Calculated properties

1. low-density amorphous structure of InGaZnO4 at 5.53 grams per cubic centimetre, hydroxyl's O at interstitial H (charge -1; with two electrons trapped on metals): r2SCAN (remark: such values missed their lab check; a learned potential made the glass; some sites may ionize in a larger cell; some sites aren't minima in HSE06; most sites include a lasting rearrangement of the glass; most sites are probably less stable than at charge +1) mean magnitude of the ¹⁷O quadrupolar coupling constant C_Q over 32 sites 5.86 MHz, ¹⁷O NMR quadrupolar coupling magnitude abs(C_Q), lowest of 32 sites 3.75 MHz, unsigned ¹⁷O QCC (C_Q), max. over 32 sites 7.18 MHz, 1σ spread in the magnitude of C_Q(¹⁷O) across 32 sites 0.89 MHz, unsigned ¹⁷O QCC (C_Q), avg. of the 5 O(1 Ga, 1 Zn) sites 6.59 MHz, size of the quadrupole coupling C_Q of ¹⁷O (mean over the 3 sites where it's bonded to 2 In) 5.86 MHz
2. amorphous Ga-Zn oxide (Ga:Zn = 2:1), O atom (of those within 4 Å) whose 1s level changes most at an O vacancy (charge +2): LAK on r²SCAN geometries (remark: such values missed their lab check; a learned potential made the glass; some sites include a lasting rearrangement of the glass) mean magnitude of the ¹⁷O quadrupolar coupling constant C_Q over 6 sites 4.45 MHz, ¹⁷O NMR quadrupolar coupling magnitude abs(C_Q), lowest of 6 sites 3.06 MHz, unsigned ¹⁷O QCC (C_Q), max. over 6 sites 5.60 MHz, 1σ spread in the magnitude of C_Q(¹⁷O) across 6 sites 1.06 MHz
3. amorphous indium-gallium oxide (1:1 In:Ga), hydroxyl's O at interstitial H (charge +1): LAK on r²SCAN geometries (remark: such values missed their lab check; a learned potential made the glass; some sites include a lasting rearrangement of the glass) size of the quadrupole coupling C_Q of ¹⁷O (mean over the 3 sites where it's bonded to 3 In) 5.60 MHz, unsigned ¹⁷O QCC (C_Q), avg. of the 4 O(1 In, 1 Ga) sites 5.60 MHz
4. amorphous In-Zn oxide (In:Zn = 1:1), O atom (of those within 4 Å) whose 1s level changes most at interstitial H (charge -1): LAK on r²SCAN geometries (remark: such values missed their lab check; a learned potential made the glass; some sites may ionize in a larger cell; some sites include a lasting rearrangement of the glass; most sites probably have a lower form) mean magnitude of the ¹⁷O quadrupolar coupling constant C_Q over 16 sites 3.02 MHz, ¹⁷O NMR quadrupolar coupling magnitude abs(C_Q), lowest of 16 sites 1.38 MHz, unsigned ¹⁷O QCC (C_Q), max. over 16 sites 5.65 MHz, 1σ spread in the magnitude of C_Q(¹⁷O) across 16 sites 1.15 MHz, unsigned ¹⁷O QCC (C_Q), avg. of the 3 O(2 In, 1 Zn) sites 4.93 MHz, unsigned ¹⁷O QCC (C_Q), avg. of the 4 O(2 In, 2 Zn) sites 2.17 MHz
5. amorphous Ga-Zn oxide (Ga:Zn = 1:2), hydroxyl's O at interstitial H (charge -1; with two electrons trapped on metals): LAK on r²SCAN geometries (remark: such values missed their lab check; a learned potential made the glass; some sites may ionize in a larger cell; some sites include a lasting rearrangement of the glass; most sites are probably less stable than at charge +1) mean magnitude of the ¹⁷O quadrupolar coupling constant C_Q over 8 sites 5.74 MHz, ¹⁷O NMR quadrupolar coupling magnitude abs(C_Q), lowest of 8 sites 3.00 MHz, unsigned ¹⁷O QCC (C_Q), max. over 8 sites 6.81 MHz, 1σ spread in the magnitude of C_Q(¹⁷O) across 8 sites 1.27 MHz
6. amorphous In-Zn oxide (In:Zn = 1:5), hydroxyl's O at interstitial H (charge -1; with two electrons trapped on metals): HSE06 on r²SCAN geometries (remark: such values missed their lab check; a learned potential made the glass; most sites may ionize in a larger cell; some sites include a lasting rearrangement of the glass; most sites are probably less stable than at charge +1) mean magnitude of the ¹⁷O quadrupolar coupling constant C_Q over 8 sites 5.23 MHz, ¹⁷O NMR quadrupolar coupling magnitude abs(C_Q), lowest of 8 sites 3.13 MHz, unsigned ¹⁷O QCC (C_Q), max. over 8 sites 7.04 MHz, 1σ spread in the magnitude of C_Q(¹⁷O) across 8 sites 1.43 MHz, unsigned ¹⁷O QCC (C_Q), avg. of the 3 O(1 In, 2 Zn) sites 5.09 MHz, size of the quadrupole coupling C_Q of ¹⁷O (mean over the 3 sites where it's bonded to 3 Zn) 4.49 MHz
7. amorphous indium-zinc oxide (2:1 In:Zn), hydroxyl's O at interstitial H (charge -1; with two electrons trapped on metals): LAK on r²SCAN geometries (remark: such values missed their lab check; a learned potential made the glass; most sites may ionize in a larger cell; some sites aren't minima in HSE06; most sites include a lasting rearrangement of the glass; most sites are probably less stable than at charge +1) mean magnitude of the ¹⁷O quadrupolar coupling constant C_Q over 8 sites 5.67 MHz, ¹⁷O NMR quadrupolar coupling magnitude abs(C_Q), lowest of 8 sites 4.90 MHz, unsigned ¹⁷O QCC (C_Q), max. over 8 sites 6.79 MHz, 1σ spread in the magnitude of C_Q(¹⁷O) across 8 sites 0.77 MHz
8. amorphous gallium-zinc oxide (1:1 Ga:Zn), O atom (of those within 4 Å) whose 1s level changes most at interstitial H (charge -1): r2SCAN (remark: such values missed their lab check; a learned potential made the glass; some sites include a lasting rearrangement of the glass; most sites probably have a lower form) mean magnitude of the ¹⁷O quadrupolar coupling constant C_Q over 8 sites 4.05 MHz, ¹⁷O NMR quadrupolar coupling magnitude abs(C_Q), lowest of 8 sites 2.00 MHz, unsigned ¹⁷O QCC (C_Q), max. over 8 sites 5.35 MHz, 1σ spread in the magnitude of C_Q(¹⁷O) across 8 sites 1.00 MHz
9. a-InGaZnO (In:Ga:Zn = 4:1:1), O atom (of those within 4 Å) whose 1s level changes most at an O vacancy (charge +2): r2SCAN (remark: such values missed their lab check; a learned potential made the glass; some sites include a lasting rearrangement of the glass) size of the quadrupole coupling C_Q of ¹⁷O (mean over the 3 sites where it's bonded to 3 In) 5.76 MHz
10. amorphous In-Ga-Zn oxide (In:Ga:Zn = 2:1:3), O atom (of those within 4 Å) whose 1s level changes most at an O vacancy (charge 0): r2SCAN (remark: such values missed their lab check; a learned potential made the glass; some sites may ionize in a larger cell; some sites include a lasting rearrangement of the glass) mean magnitude of the ¹⁷O quadrupolar coupling constant C_Q over 8 sites 3.74 MHz, ¹⁷O NMR quadrupolar coupling magnitude abs(C_Q), lowest of 8 sites 1.84 MHz, unsigned ¹⁷O QCC (C_Q), max. over 8 sites 5.34 MHz, 1σ spread in the magnitude of C_Q(¹⁷O) across 8 sites 1.36 MHz
11. amorphous In-Ga-Zn oxide (In:Ga:Zn = 5:1:6), O atom (of those within 4 Å) whose 1s level changes most at an O vacancy holding one H (charge -1; with two electrons trapped on metals): r2SCAN (remark: such values missed their lab check; a learned potential made the glass; most sites may ionize in a larger cell; some sites aren't minima in HSE06; some sites include a lasting rearrangement of the glass; most sites are probably less stable than at charge +1) mean magnitude of the ¹⁷O quadrupolar coupling constant C_Q over 12 sites 3.31 MHz, ¹⁷O NMR quadrupolar coupling magnitude abs(C_Q), lowest of 12 sites 1.55 MHz, unsigned ¹⁷O QCC (C_Q), max. over 12 sites 4.99 MHz, 1σ spread in the magnitude of C_Q(¹⁷O) across 12 sites 1.12 MHz
12. a-InGaZnO (In:Ga:Zn = 2:1:2), hydroxyl's O at interstitial H (charge -1; with two electrons trapped on metals): r2SCAN (remark: such values missed their lab check; a learned potential made the glass; most sites may ionize in a larger cell; some sites aren't minima in HSE06; most sites include a lasting rearrangement of the glass; most sites are probably less stable than at charge +1) mean magnitude of the ¹⁷O quadrupolar coupling constant C_Q over 16 sites 5.27 MHz, ¹⁷O NMR quadrupolar coupling magnitude abs(C_Q), lowest of 16 sites 3.75 MHz, unsigned ¹⁷O QCC (C_Q), max. over 16 sites 6.88 MHz, 1σ spread in the magnitude of C_Q(¹⁷O) across 16 sites 1.05 MHz, unsigned ¹⁷O QCC (C_Q), avg. of the 3 O(2 In, 1 Zn) sites 5.22 MHz, unsigned ¹⁷O QCC (C_Q), avg. of the 3 O(1 In, 1 Zn) sites 5.50 MHz
13. amorphous In-Zn oxide (In:Zn = 5:1), O atom (of those within 4 Å) whose 1s level changes most at an O vacancy (charge +2): LAK on r²SCAN geometries (remark: such values missed their lab check; a learned potential made the glass; some sites aren't minima in HSE06; some sites include a lasting rearrangement of the glass) mean magnitude of the ¹⁷O quadrupolar coupling constant C_Q over 8 sites 3.01 MHz, ¹⁷O NMR quadrupolar coupling magnitude abs(C_Q), lowest of 8 sites 1.34 MHz, unsigned ¹⁷O QCC (C_Q), max. over 8 sites 5.43 MHz, 1σ spread in the magnitude of C_Q(¹⁷O) across 8 sites 1.51 MHz
14. a-InGaZnO (In:Ga:Zn = 3:1:2), O atom (of those within 4 Å) whose 1s level changes most at interstitial H (charge -1): HSE06 on r²SCAN geometries (remark: such values missed their lab check; a learned potential made the glass; some sites aren't minima in HSE06; some sites include a lasting rearrangement of the glass; most sites probably have a lower form) mean magnitude of the ¹⁷O quadrupolar coupling constant C_Q over 22 sites 4.13 MHz, ¹⁷O NMR quadrupolar coupling magnitude abs(C_Q), lowest of 22 sites 1.50 MHz, unsigned ¹⁷O QCC (C_Q), max. over 22 sites 6.56 MHz, 1σ spread in the magnitude of C_Q(¹⁷O) across 22 sites 1.24 MHz, unsigned ¹⁷O QCC (C_Q), avg. of the 7 O(2 In, 1 Ga) sites 4.67 MHz, unsigned ¹⁷O QCC (C_Q), avg. of the 4 O(2 In, 1 Zn) sites 5.20 MHz
15. amorphous In-Ga-Zn oxide (In:Ga:Zn = 3:1:1), O atom (of those within 4 Å) whose 1s level changes most at interstitial H (charge -1): LAK on r²SCAN geometries (remark: such values missed their lab check; a learned potential made the glass; most sites include a lasting rearrangement of the glass; most sites probably have a lower form) mean magnitude of the ¹⁷O quadrupolar coupling constant C_Q over 16 sites 3.57 MHz, ¹⁷O NMR quadrupolar coupling magnitude abs(C_Q), lowest of 16 sites 1.99 MHz, unsigned ¹⁷O QCC (C_Q), max. over 16 sites 4.69 MHz, 1σ spread in the magnitude of C_Q(¹⁷O) across 16 sites 0.96 MHz
16. amorphous indium-gallium oxide (1:2 In:Ga), O atom (of those within 4 Å) whose 1s level changes most at an O vacancy (charge 0): r2SCAN (remark: such values missed their lab check; a learned potential made the glass; some sites include a lasting rearrangement of the glass) mean magnitude of the ¹⁷O quadrupolar coupling constant C_Q over 9 sites 4.73 MHz, ¹⁷O NMR quadrupolar coupling magnitude abs(C_Q), lowest of 9 sites 2.71 MHz, unsigned ¹⁷O QCC (C_Q), max. over 9 sites 5.99 MHz, 1σ spread in the magnitude of C_Q(¹⁷O) across 9 sites 1.07 MHz, unsigned ¹⁷O QCC (C_Q), avg. of the 3 O(2 In, 1 Ga) sites 4.80 MHz, unsigned ¹⁷O QCC (C_Q), avg. of the 3 O(1 In, 2 Ga) sites 4.55 MHz